Computed values

crystal & space group & functional & result \\
\hline
Au₂PdTe₄ & Imma, no. 74 & r2SCAN+rVV10 & imaginary part of the interband dielectric function at 3 eV 8.3; imaginary part of the interband dielectric function at 5 eV 7.4 \\
Cu₆BaP₄ & I4/mmm, no. 139 & DFT (r2SCAN) & resistivity–mean free path product along the worst axis 41.0 ×10⁻¹⁶ Ω m² \\